Calculated properties

We ran PBE0-D3(BJ)/SMD//B3LYP-D4 on the aqueous cleavage of the Si-N bond of Si(NH2)3-N(SiH3)2 (a cluster model of silicon nitride) by acetic acid (3 further explicit waters, etchant at 1 mol/L, associative path) (remark: this method missed its lab check) and found that its free energy of the pre-reaction complex with respect to the isolated reactants at 25 °C is -5.6 kJ mol⁻¹, its ΔG of TS1 for Si-O bond formation at 25 °C with respect to the separate reactants is 42.0 kJ mol⁻¹, its ΔG for forming the first intermediate, an adduct, from the separate reactants at 25 °C is 3.4 kJ mol⁻¹, its ΔG‡ of TS2 (3 H transfers) measured from the separated reactants at 25 °C is 38.8 kJ mol⁻¹, its Gibbs free energy change from the separated reactants to the second intermediate, an adduct, at 25 °C is -48.9 kJ mol⁻¹ and its Gibbs energy of the third activated complex (Si-O bond forming) minus the summed Gibbs energies of the individual reactants at 25 °C is 6.0 kJ mol⁻¹.

We ran ωB97M-V/SMD//B3LYP-D4 on the aqueous Si(OH)₂F-OSi(OH)₃ + HF + H₃O⁺ reaction (Si–O cleavage, SiO₂ cluster model) (associative route in 1 M pre-associated etchant with 3 extra explicit solvent waters) (remark: this method missed its lab check) and found that its free energy of the pre-reaction complex with respect to the isolated reactants at 25 °C is 24.9 kJ mol⁻¹, its relative Gibbs energy of TS1 (Si-F bond forming and H transfer, 25 °C, separated reactants taken as zero) is 39.5 kJ mol⁻¹, its ΔG for forming the first intermediate, an adduct, from the separate reactants at 25 °C is 28.8 kJ mol⁻¹, its Gibbs free energy of the second transition state (H transfer) relative to the separated reactants at 25 °C is 30.9 kJ mol⁻¹, its Gibbs free energy change from the separated reactants to the second intermediate, an adduct, at 25 °C is 28.1 kJ mol⁻¹ and its TS3 free energy vs. free reactants (Si-O bond rupture, 25 °C) is 33.3 kJ mol⁻¹.

When the Si–O bond-breaking reaction of the SiO₂ model cluster Si(OSiH₃)₂F-OSiH₃ with HF and H₃PO₄ in water (associative route in 1 M pre-associated etchant with 3 extra explicit solvent waters) is calculated with PBE0-D3(BJ)/SMD//B3LYP-D4 (remark: this method missed its lab check), the free energy of the pre-reaction complex with respect to the isolated reactants at 25 °C is 30.8 kJ mol⁻¹, the relative Gibbs energy of TS1 (Si-F bond forming and H transfer, 25 °C, separated reactants taken as zero) is 64.4 kJ mol⁻¹, the ΔG for forming the first intermediate, an adduct, from the separate reactants at 25 °C is 46.3 kJ mol⁻¹, the Gibbs free energy change from the separated reactants to the second intermediate, an adduct, at 25 °C is 51.8 kJ mol⁻¹, the TS3 free energy vs. free reactants (Si-O bond rupture, 25 °C) is 60.0 kJ mol⁻¹ and the free energy of the product complex with respect to the isolated reactants at 25 °C is 34.0 kJ mol⁻¹.

We ran PBE0-D3(BJ)/SMD//B3LYP-D4 on Si–O bond cleavage in Si(OH)₂F-OSiH₃ (a cluster model of SiO₂) by H₂O₂ in aqueous solution with the reagent's O–O bond left intact (with 3 extra explicit water molecules and 1 M etchant, via an associative route) (remark: this method missed its lab check) and found that its free energy of the pre-reaction complex with respect to the isolated reactants at 25 °C is 11.6 kJ mol⁻¹, its ΔG for forming the first intermediate, an adduct, from the separate reactants at 25 °C is 55.6 kJ mol⁻¹, its Gibbs free energy of the second transition state (H transfer) relative to the separated reactants at 25 °C is 75.2 kJ mol⁻¹, its Gibbs free energy change from the separated reactants to the second intermediate, an adduct, at 25 °C is 73.2 kJ mol⁻¹, its TS3 free energy vs. free reactants (Si-O bond rupture, 25 °C) is 78.8 kJ mol⁻¹ and its free energy of the product complex with respect to the isolated reactants at 25 °C is 42.2 kJ mol⁻¹.

We ran ωB97M-V/C-PCM//B3LYP-D4 on the aqueous cleavage of the Ga-O bond of Ga(OH)2(H2O)-OIn(OH)2(H2O) (a cluster model of an oxide of In, Ga, Zn or Sn, such as IGZO or ITO) by HF with H3O⁺ (3 further explicit waters, etchant at 1 mol/L, its parts already together, a path on which the metal first binds the new group) (remark: this method missed its lab check; includes the metal's uptake of water; the metal may hold too few waters; forms with a further bridge, which can be much lower, were left out) and found that its free energy of the pre-reaction complex with respect to the isolated reactants at 25 °C is -113.2 kJ mol⁻¹, its ΔG of TS1 for Ga-F bond formation at 25 °C with respect to the separate reactants is -56.2 kJ mol⁻¹, its free energy of intermediate 1 (bond not yet cleaved, new ligand other than water bound to the metal) at 25 °C with respect to the separated reactants is -138.7 kJ mol⁻¹, its Gibbs free energy of the second transition state (H transfer) relative to the separated reactants at 25 °C is -73.7 kJ mol⁻¹, its G_rel of intermediate 2 after coordination of a new non-water ligand to the metal and before bond cleavage (25 °C, reference: separated reactants) is -74.5 kJ mol⁻¹ and its free energy of the product complex with respect to the isolated reactants at 25 °C is -86.3 kJ mol⁻¹.

We ran PBE0-D3(BJ)/SMD//B3LYP-D4 on the aqueous Si(OH)F₂-OSi(OH)₃ + HF + H₃O⁺ reaction (Si–O cleavage, SiO₂ cluster model) (associative route in 1 M pre-associated etchant with 3 extra explicit solvent waters) (remark: this method missed its lab check) and found that its free energy of the pre-reaction complex with respect to the isolated reactants at 25 °C is 13.9 kJ mol⁻¹, its ΔG of TS1 for Si-F bond formation at 25 °C with respect to the separate reactants is 39.0 kJ mol⁻¹, its ΔG for forming the first intermediate, an adduct, from the separate reactants at 25 °C is 16.2 kJ mol⁻¹, its Gibbs free energy of the second transition state (H transfer) relative to the separated reactants at 25 °C is 38.5 kJ mol⁻¹, its Gibbs free energy change from the separated reactants to the second intermediate, an adduct, at 25 °C is 36.1 kJ mol⁻¹ and its TS3 free energy vs. free reactants (Si-O bond rupture, 25 °C) is 44.2 kJ mol⁻¹.

We ran ωB97M-V/SMD//B3LYP-D4 on the aqueous B(OH)₂-OSi(OH)₃ + H2O reaction with HF assistance (B-O cleavage, borosilicate glass cluster model) (with 3 extra explicit water molecules and 1 M etchant, via an associative route) (remark: this method missed its lab check) and found that its free energy of the pre-reaction complex with respect to the isolated reactants at 25 °C is 19.5 kJ mol⁻¹, its ΔG of TS1 for B-O bond formation at 25 °C with respect to the separate reactants is 54.0 kJ mol⁻¹, its relative Gibbs energy of the intermediate adduct (25 °C, separated reactants taken as zero) is 45.3 kJ mol⁻¹, its ΔG_TS2 (B-O breaking + 3 H transfers, T = 25 °C, relative to the free reactants) is 55.9 kJ mol⁻¹ and its free energy of the product complex with respect to the isolated reactants at 25 °C is 22.4 kJ mol⁻¹.

We ran ωB97M-V/C-PCM//B3LYP-D4 on the aqueous cleavage of the Si-C bond of Si(OH)3-C(SiH3)3 (a cluster model of SiC or SiCO) by F⁻ (3 further explicit waters, etchant at 1 mol/L, associative path) (remark: this method missed its lab check) and found that its free energy of the pre-reaction complex with respect to the isolated reactants at 25 °C is -3.4 kJ mol⁻¹, its ΔG of TS1 for Si-F bond formation at 25 °C with respect to the separate reactants is 40.0 kJ mol⁻¹, its relative Gibbs energy of the intermediate adduct (25 °C, separated reactants taken as zero) is 30.4 kJ mol⁻¹, its G_rel(TS2) at 25 °C (Si–C bond rupture and H transfer, separated reactants = 0) is 66.2 kJ mol⁻¹ and its free energy of the product complex with respect to the isolated reactants at 25 °C is -44.7 kJ mol⁻¹.

When the aqueous SiF₃-CH(SiH₃)₂ + OH⁻ reaction (Si-C bond broken, SiC or SiCO cluster model) (with 3 extra explicit water molecules and 1 M etchant, via an associative route) is calculated with DLPNO-CCSD(T)/CBS//B3LYP-D4 plus ωB97M-V/SMD solvation (remark: this method missed its lab check), the free energy of the pre-reaction complex with respect to the isolated reactants at 25 °C is 35.5 kJ mol⁻¹, the ΔG for forming the first intermediate, an adduct, from the separate reactants at 25 °C is -58.6 kJ mol⁻¹, the Gibbs energy of the second transition state relative to the separated reactants (Si-C breaks, 25 °C) is 66.4 kJ/mol, the ΔG(separated reactants → Int2) at 25 °C, with the bond cleaved and a new substituent on the central atom is 47.5 kJ mol⁻¹ and the free energy of the product complex with respect to the isolated reactants at 25 °C is -142.7 kJ mol⁻¹.

We ran r2SCAN-D4/SMD//B3LYP-D4 on Si–Ge bond oxidation in SiH(GeH₃)₂-GeH₃ (SiGe model cluster) by aqueous HO₂⁻ (microsolvated by 3 additional H2O, c(etchant) = 1 mol/L, oxidation in multiple steps) (remark: this method missed its lab check) and found that its free energy of the pre-reaction complex with respect to the isolated reactants at 25 °C is 22.9 kJ mol⁻¹, its ΔG of TS1 for Si-O bond formation at 25 °C with respect to the separate reactants is 35.0 kJ mol⁻¹, its relative Gibbs energy of the intermediate adduct (25 °C, separated reactants taken as zero) is 16.1 kJ mol⁻¹, its TS2 free energy at 25 °C referenced to infinitely separated reactants (Ge-O bond making, Si-Ge and O-O bond breaking) is 20.7 kJ mol⁻¹ and its free energy of the product complex with respect to the isolated reactants at 25 °C is -400.9 kJ mol⁻¹.

We ran ωB97M-V/C-PCM//B3LYP-D4 on the Si(SiH₃)₃-H + CH3COOOH reaction (Si-H oxidation in water, cluster model of Si) (one-step oxidation pathway at c_etchant = 1 M, model with 3 additional explicit H₂O) (remark: this method missed its lab check) and found that its free energy of the pre-reaction complex with respect to the isolated reactants at 25 °C is 33.0 kJ mol⁻¹ and its free energy of the product complex with respect to the isolated reactants at 25 °C is -374.9 kJ mol⁻¹.

When the aqueous cleavage of the Si-Ge bond of SiH(OH)2-GeH3 (a cluster model of SiGe) by OH⁻ (3 further explicit waters, etchant at 1 mol/L, associative path) is calculated with ωB97M-V/C-PCM//B3LYP-D4 (remark: this method missed its lab check), the free energy of the pre-reaction complex with respect to the isolated reactants at 25 °C is -14.9 kJ mol⁻¹, the ΔG of TS1 for Si-O bond formation at 25 °C with respect to the separate reactants is 25.2 kJ mol⁻¹, the ΔG for forming the first intermediate, an adduct, from the separate reactants at 25 °C is -2.7 kJ mol⁻¹, the ΔG(separated reactants → Int2) at 25 °C, with the bond cleaved and a new substituent on the central atom is -56.9 kJ mol⁻¹, the relative Gibbs energy of the third transition state (hydrogen transfer, 25 °C, separated reactants = 0) is -36.4 kJ mol⁻¹ and the free energy of the product complex with respect to the isolated reactants at 25 °C is -106.8 kJ mol⁻¹.

We ran LC-ωPBE-D3(BJ)/SMD//B3LYP-D4 on the aqueous cleavage of the Hf-O bond of Hf(OH)3-OHf(OH)3 (a cluster model of HfO2) by H2SO4 (3 further explicit waters, etchant at 1 mol/L, its parts already together, a path on which the metal first binds the new group) (remark: this method missed its lab check; includes the metal's uptake of water; the metal may hold too few waters; forms with a further bridge, which can be much lower, were left out) and found that its free energy of the pre-reaction complex with respect to the isolated reactants at 25 °C is -141.8 kJ mol⁻¹, its ΔG of TS1 for Hf-O bond formation at 25 °C with respect to the separate reactants is -119.0 kJ mol⁻¹, its free energy of intermediate 1 (bond not yet cleaved, new ligand other than water bound to the metal) at 25 °C with respect to the separated reactants is -181.2 kJ mol⁻¹, its G_rel of intermediate 2 after coordination of a new non-water ligand to the metal and before bond cleavage (25 °C, reference: separated reactants) is -130.5 kJ mol⁻¹, its TS3 free energy vs. free reactants (Hf-O bond rupture, 25 °C) is -123.1 kJ mol⁻¹ and its free energy of the product complex with respect to the isolated reactants at 25 °C is -161.1 kJ mol⁻¹.

We ran r2SCAN-D4/SMD//B3LYP-D4 on the aqueous cleavage of the Si-O bond of Si(OPO(OH)2)(OSiH3)2-OSiH3 (a cluster model of SiO2) by H3PO4 (with 3 extra explicit water molecules and 1 M etchant, via an associative route) (remark: this method missed its lab check) and found that its free energy of the pre-reaction complex with respect to the isolated reactants at 25 °C is -20.4 kJ mol⁻¹, its ΔG for forming the first intermediate, an adduct, from the separate reactants at 25 °C is 10.3 kJ mol⁻¹, its Gibbs free energy change from the separated reactants to the second intermediate, an adduct, at 25 °C is 25.4 kJ mol⁻¹, its Gibbs free energy of the third intermediate (adduct) relative to the separated reactants at 25 °C is 19.8 kJ mol⁻¹, its TS3 free energy vs. free reactants (Si-O bond rupture, 25 °C) is 29.4 kJ mol⁻¹ and its free energy of the product complex with respect to the isolated reactants at 25 °C is -7.5 kJ mol⁻¹.

When the aqueous Si(OH)₃-CH₂SiH₃ + OH⁻ reaction (Si-C bond broken, SiC or SiCO cluster model) (1 further explicit water, etchant at 1 mol/L, associative path) is calculated with LC-ωPBE-D3(BJ)/SMD//B3LYP-D4 (remark: this method missed its lab check; with so few waters the separated reactants lie too high, so the etchant seems too reactive), the free energy of the pre-reaction complex with respect to the isolated reactants at 25 °C is -18.8 kJ mol⁻¹, the relative Gibbs energy of TS1 (Si-O bond forming and H transfer, 25 °C, separated reactants taken as zero) is 34.3 kJ mol⁻¹, the relative Gibbs energy of the intermediate adduct (25 °C, separated reactants taken as zero) is 7.0 kJ mol⁻¹, the G_rel(TS2) at 25 °C (Si–C bond rupture and H transfer, separated reactants = 0) is 79.9 kJ mol⁻¹ and the free energy of the product complex with respect to the isolated reactants at 25 °C is -94.9 kJ mol⁻¹.

We ran r2SCAN-D4/SMD//B3LYP-D4 on the wet-etch step in which NH₃ in water breaks the Mo-O bond of the MoO₃ cluster model MoO₂(OH)-OMoO₂OH (1 M etchant, 3 more waters treated explicitly, bond from the metal to the incoming group forms first) (remark: this method missed its lab check; includes the metal's uptake of water; the metal may hold too few waters; forms with a further bridge, which can be much lower, were left out) and found that its free energy of the pre-reaction complex with respect to the isolated reactants at 25 °C is -73.3 kJ mol⁻¹, its relative Gibbs energy of TS1 (Mo-N bond forming and H transfer, 25 °C, separated reactants taken as zero) is 2.1 kJ mol⁻¹, its G_rel of the intermediate after coordination of a new non-water ligand to the metal and before bond cleavage (25 °C, reference: separated reactants) is -31.8 kJ mol⁻¹ and its free energy of the product complex with respect to the isolated reactants at 25 °C is -6.7 kJ mol⁻¹.

When the wet-etch step in which aqueous F⁻ breaks the Si-O bond of SiH₂(OSiH₃)-OSiH₃ (a cluster representing HSQ) (with 3 extra explicit water molecules and 1 M etchant, via an associative route) is calculated with ωB97M-V/C-PCM//B3LYP-D4 (remark: this method missed its lab check), the free energy of the pre-reaction complex with respect to the isolated reactants at 25 °C is 49.0 kJ mol⁻¹, the relative Gibbs energy of the intermediate adduct (25 °C, separated reactants taken as zero) is 18.6 kJ mol⁻¹ and the free energy of the product complex with respect to the isolated reactants at 25 °C is 31.8 kJ mol⁻¹.

When Ge-Si bond oxidation in an aqueous medium with H₂O₂ as the oxidizing agent (SiGe represented by a GeH(SiH₃)₂-SiH₃ cluster) (one-step oxidation pathway at c_etchant = 1 M, model with 3 additional explicit H₂O) is calculated with ωB97M-V/C-PCM//B3LYP-D4 (remark: this method missed its lab check), the free energy of the pre-reaction complex with respect to the isolated reactants at 25 °C is 34.1 kJ mol⁻¹, the Gibbs energy of the transition state relative to the separated reactants (Ge-O forms, Si-O forms, Ge-Si breaks, O-O breaks and 4 H transfers, 25 °C) is 140.0 kJ/mol and the free energy of the product complex with respect to the isolated reactants at 25 °C is -386.4 kJ mol⁻¹.

We ran r2SCAN-D4/SMD//B3LYP-D4 on the aqueous-phase Si-Si bond-breaking reaction of HF₂⁻ with SiH₂-SiH₂ in cyclic SiH₂(SiH₂)₃ (a model compound for amorphous Si) (with 3 extra explicit water molecules and 1 M etchant, via an associative route) (remark: this method missed its lab check) and found that its free energy of the pre-reaction complex with respect to the isolated reactants at 25 °C is 22.6 kJ mol⁻¹, its ΔG of TS1 for Si-F bond formation at 25 °C with respect to the separate reactants is 52.9 kJ mol⁻¹, its ΔG for forming the first intermediate, an adduct, from the separate reactants at 25 °C is 44.3 kJ mol⁻¹, its Gibbs free energy of TS2 (Si–Si bond cleavage) relative to the separated reactants at 25 °C is 58.2 kJ mol⁻¹, its ΔG(separated reactants → Int2) at 25 °C, with the bond cleaved and a new substituent on the central atom is 39.6 kJ mol⁻¹ and its free energy of the product complex with respect to the isolated reactants at 25 °C is -104.6 kJ mol⁻¹.

When the aqueous cleavage of the Si-F bond of Si(OSiH3)(OH)2-F (a cluster model of fluorinated SiO2) by acid hydrolysis with H3O⁺ (with 3 extra explicit water molecules and 1 M etchant, via an associative route) is calculated with ωB97M-V/SMD//B3LYP-D4 (remark: this method missed its lab check; probably too high, as the hydronium must stay beside the bond), the free energy of the pre-reaction complex with respect to the isolated reactants at 25 °C is 32.5 kJ mol⁻¹, the ΔG of TS1 for Si-O bond formation at 25 °C with respect to the separate reactants is 65.0 kJ mol⁻¹, the ΔG for forming the first intermediate, an adduct, from the separate reactants at 25 °C is 61.0 kJ mol⁻¹, the Gibbs free energy of the second transition state (H transfer) relative to the separated reactants at 25 °C is 87.9 kJ mol⁻¹, the Gibbs free energy change from the separated reactants to the second intermediate, an adduct, at 25 °C is 82.7 kJ mol⁻¹ and the G(TS3, Si-F breaking + H transfer) − G(separated reactants) at 25 °C is 101.4 kJ mol⁻¹.

We ran PBE0-D3(BJ)/SMD//B3LYP-D4 on the OH⁻-induced splitting of the Si–Si linkage in Si(SiH₃)F₂-SiH₃ (a molecular model of silicon) in water with N(CH₃)₄⁺ present (associative route in 1 M pre-associated etchant with 3 extra explicit solvent waters) (remark: this method missed its lab check) and found that its free energy of the pre-reaction complex with respect to the isolated reactants at 25 °C is 28.4 kJ mol⁻¹, its relative Gibbs energy of the intermediate adduct (25 °C, separated reactants taken as zero) is -51.3 kJ mol⁻¹, its free energy of the second transition state (Si–Si bond breaking with hydrogen transfer) with respect to the isolated reactants at 25 °C is -9.2 kJ mol⁻¹ and its free energy of the product complex with respect to the isolated reactants at 25 °C is -144.3 kJ mol⁻¹.

We ran LC-ωPBE-D3(BJ)/SMD//B3LYP-D4 on the aqueous cleavage of the Si-O bond of SiF2-O in the ring SiF2O(SiH2O)3 (a cluster model of SiO2) by HF (with 3 extra explicit water molecules and 1 M etchant, via an associative route) (remark: this method missed its lab check) and found that its free energy of the pre-reaction complex with respect to the isolated reactants at 25 °C is 24.0 kJ mol⁻¹, its relative Gibbs energy of TS1 (Si-F bond forming and H transfer, 25 °C, separated reactants taken as zero) is 26.4 kJ mol⁻¹, its ΔG for forming the first intermediate, an adduct, from the separate reactants at 25 °C is 9.8 kJ mol⁻¹, its G_rel(TS2) at 25 °C (Si–O bond making, isolated reactants = 0) is 47.0 kJ mol⁻¹, its Gibbs free energy change from the separated reactants to the second intermediate, an adduct, at 25 °C is 36.8 kJ mol⁻¹ and its Gibbs free energy of the third intermediate (adduct) relative to the separated reactants at 25 °C is 29.9 kJ mol⁻¹.

When the aqueous cleavage of the Si-O bond of Si(OH)2-O in the ring Si(OH)2O(Si(OH)2O)3 (a cluster model of SiO2) by HF with H3O⁺ (associative route in 1 M pre-associated etchant with 3 extra explicit solvent waters) is calculated with LC-ωPBE-D3(BJ)/SMD//B3LYP-D4 (remark: this method missed its lab check), the free energy of the pre-reaction complex with respect to the isolated reactants at 25 °C is 11.8 kJ mol⁻¹, the relative Gibbs energy of TS1 (Si-F bond forming and H transfer, 25 °C, separated reactants taken as zero) is 48.2 kJ mol⁻¹, the ΔG for forming the first intermediate, an adduct, from the separate reactants at 25 °C is 27.1 kJ mol⁻¹, the Gibbs free energy change from the separated reactants to the second intermediate, an adduct, at 25 °C is 32.0 kJ mol⁻¹, the relative Gibbs energy of the third transition state (hydrogen transfer, 25 °C, separated reactants = 0) is 48.3 kJ mol⁻¹ and the Gibbs free energy of the third intermediate (adduct) relative to the separated reactants at 25 °C is 39.5 kJ mol⁻¹.

We ran r2SCAN-D4/SMD//B3LYP-D4 on Mo-O scission by HOAc (aqueous, MoO₃ modeled as the cluster MoO₂(OH)-OMoO₂OH) (1 M etchant, 3 more waters treated explicitly, bond from the metal to the incoming group forms first) (remark: this method missed its lab check; includes the metal's uptake of water; the metal may hold too few waters; forms with a further bridge, which can be much lower, were left out) and found that its free energy of the pre-reaction complex with respect to the isolated reactants at 25 °C is -7.3 kJ mol⁻¹, its free energy of intermediate 1 (bond not yet cleaved, new ligand other than water bound to the metal) at 25 °C with respect to the separated reactants is -16.2 kJ mol⁻¹, its G_rel(TS2) at 25 °C (Mo–O bond making, isolated reactants = 0) is 18.1 kJ mol⁻¹, its G_rel of intermediate 2 after coordination of a new non-water ligand to the metal and before bond cleavage (25 °C, reference: separated reactants) is -7.2 kJ mol⁻¹, its relative Gibbs energy of the third transition state (hydrogen transfer, 25 °C, separated reactants = 0) is 3.1 kJ mol⁻¹ and its relative Gibbs energy of IM3 (bond unbroken, new non-aqua ligand on the metal center, separated reactants = 0, 25 °C) is 7.9 kJ mol⁻¹.